DFT-r2SCAN gives WNi9Ga2 in P4/mmm, #123 an ε″ (interband, 3 eV) of 18 and an ε″ (interband, 5 eV) of 7.4.